formula & system & theory & remark & result \\
\hline
antipolar orthorhombic Pbca HfO$_{2}$ with cation fractions of 9.38% scandium and 9.38% phosphorus & relaxed lattice parameters and positions (zero stress), one Hf$_{26}$Sc$_{3}$P$_{3}$O$_{64}$ SQS, no configurational averaging & r²SCAN+rVV10 & - & effective coordination of Sc atoms 6.4; average bond length of Sc 2.165 Å; effective coordination of Hf atoms 6.4; average bond length of Hf 2.116 Å; effective coordination of P atoms 4.0; average bond length of P 1.557 Å \\
rutile-type TiO$_{2}$ with 2 substitutional Sc on the Ti sublattice and 1 vacancy on the O sublattice per 24-formula-unit cell & lowest-energy config. found, stress σ = 0, s.g. P1 & r²SCAN+rVV10 & not checked against measurements & Sc-site ECoN 6; maximum displacement of scandium atoms from their ideal sites 0.06 Å; maximum displacement of oxygen atoms from their ideal sites 0.20 Å \\